First-principles data

SrLi4N2 in I41/amd, -1.5% biaxial strain parallel to (001), zero out-of-plane strain
functional: PBEsol+D3(BJ)
electron band mass: 0.27 m0

VTaO5 in Pm
functional: GGA-PBE
formation energy per atom: -2.49 eV atom⁻¹

dithallium selenide (Tl2Se), isolated sheet
functional: r²SCAN
CBM depth below vacuum: 2.94 eV

CsO3Cl in R3m, at the lattice parameters of RbO3Cl
functional: HSE
theoretical energy band gap: 6.83 eV

t-hafnium(IV) oxide
functional: GGA-PBEsol
c33: 341.4 GPa
c44: 30.20 GPa
Poisson's ratio (Voigt–Reuss–Hill average): 0.333
expt.: HfO2 (phase not stated): Poisson's ratio 0.25 (bulk value)

Ni2CoFeB4 in Pmm2
functional: PET-OMat-S (machine-learned potential)
bulk modulus B0: 269 GPa

MgHgZn2S4 in P3m1
functional: PBE+D3
theoretical min. direct gap: 0.911 eV

TiHfTe4 in P-4m2
functional: r2SCAN+rVV10
theoretical energy band gap: 0.00 eV

CaH2O2, sheet
functional: r²SCAN
ionization energy: 5.21 eV

Zr3Si3N8 in P-6
functional: LDA
electron band mass: 0.49 m0

TlFeSe2O8 in P321
functional: PBE+U
formation energy per atom: -1.25 eV atom⁻¹

Ga2NP in P-6m2
functional: LDA
mean atomic volume: 18.9 Å^3/atom